{"compound": "AlN(0001) with 3/4 ML of F (1 ML = one per top-layer Al atom)", "system": "surface Al atom (bonded to 3 N, and to N of the adsorbate; 1.7 Å below the adsorbate-free surface's top heavy atom) beside intact adsorbed HNMe2, surface coverage 1.00 nm⁻²", "method": "PBEsol ΔSCF on r2SCAN+rVV10 geometries", "remark": "its lab check passed, but had no case like this; the slab has an unscreened polarization field; the slab's own field lowers the top's lines by roughly 0.55 eV against the substrate's; its calibration, in a metal, may not carry over; a bond of the surface opens", "Al 2p3/2 BE (vs. E_vac of the adsorbate-free surface, one-point calibration to experiment) [eV]": 79.97}
{"compound": "bare amorphous Al2O3", "system": "surface Al atom (bonded to 3 O, and to C of the adsorbate; 0.1 Å below the adsorbate-free surface's top heavy atom) beside intact adsorbed GaMe3, coverage 0.90 per nm²", "method": "HSE06 ΔSCF on r2SCAN+rVV10 geometries", "remark": "its lab check passed, but had no case like this; one small patch, and a learned potential made the glass; partly dissociated, with a bond stretched by over 18%; its calibration, in a metal, may not carry over; at best metastable, as a reacted form is lower", "Al 2p3/2 BE (vs. E_vac of the adsorbate-free surface, one-point calibration to experiment) [eV]": 79.22}
{"compound": "α-cristobalite SiO₂(101) with 4.9 Q³ silanols/nm²", "system": "Al atom (bonded to 3 I, and to O of the surface) of intact adsorbed AlI3, surface coverage 0.61 nm⁻²", "method": "r2SCAN ΔSCF on r2SCAN+rVV10 geometries", "remark": "its lab check passed, but had no case like this; its calibration, in a metal, may not carry over", "Al 2p3/2 BE (vs. E_vac of the adsorbate-free surface, one-point calibration to experiment) [eV]": 80.88}